Within DFT-r2SCAN, Cs3RbO2 in P-4m2 is found to have a hole mass (harmonic mean over directions) of 2.503 m_e.